Calculated properties

Crystal; Symmetry; Theory; Remark; Result
CaHI; P4/nmm; r2SCAN+rVV10; -; "calculated excess of a free layer's least direct gap over its band gap 0.16 eV; depth of a free layer's highest filled level below the vacuum's 6.81 eV; step in the vacuum level across a free layer 0.00 eV; calculated excess of a free layer's band gap over the crystal's 0.71 eV; net moment of a free layer 0 μB per nm²"
FeRhS4; P21/c; r2SCAN meta-GGA; -; "density 5.54 g/cm³; energy above competing phases 64 meV/atom; cohesive energy 4.13 eV/atom; states at Fermi level 0.47 per eV per atom"
monoclinic F6LuMn; C2/c; r2SCAN+U; the magnetic order is undecided; net moment 0.50 μB/atom
La2CoMnO6; P21/c; r2SCAN meta-GGA; -; "density 6.91 g/cm³; energy above competing phases -25 meV/atom; cohesive energy 6.12 eV/atom"
triclinic AuBr4Na; P-1; HSE06 hybrid DFT; -; calculated least direct gap 2.00 eV
orthorhombic AsPrTe; Pnma; DFT (PBE); -; energy of formation -1.22 eV/atom
tetragonal Fe2P2Sr; I4/mmm; r2SCAN meta-GGA; -; "largest atomic moment 2.43 μB; magnetisation 0.00 T; size of the spin polarisation at Fermi level 0.0 %; lead of parallel spins over the best other order -169 meV per magnetic atom"
rhombohedral CF2NSc3; R3m; r2SCAN+rVV10; -; energy of formation -2.56 eV/atom
tetragonal FLa2O2; P4/nmm; r2SCAN+rVV10; -; volume 20.1 Å³/atom
tetragonal Ge3PtSr; I4mm; DFT (PBE); -; "density 7.85 g/cm³; energy above competing phases -44 meV/atom; cohesive energy 4.29 eV/atom; states at Fermi level 0.32 per eV per atom"
trigonal Gd6O7Se2; P-3m1; DFT (PBE); -; "largest atomic moment 6.79 μB; magnetisation 0.00 T; lead of parallel spins over the best other order -8 meV per magnetic atom"
cubic Cs2F6KLu; Fm-3m; DFT (PBE); -; energy of formation -3.31 eV/atom
trigonal CrF3Rb; P3_121; r2SCAN+U+rVV10; -; volume 14.9 Å³/atom
monoclinic Mn5O8; C2/m; PBE+U; -; net moment 1.46 μB/atom
trigonal Cl6Co2Pt; P-3m1; r2SCAN+U; -; "density 4.27 g/cm³; energy above competing phases 111 meV/atom"
cubic F6PdPtTl2; Fm-3m; DFT (PBE); -; energy of formation -1.31 eV/atom